Simulation summary

1. the reaction CH2C(O)CHCCHC* → CCHCCHCO* + CH2* on Ir(111): optB88-vdW//rev-vdW-DF2 (remark: the same calculation in rev-vdW-DF2 missed its lab check) activation barrier from the adsorbed reactant 1.23 eV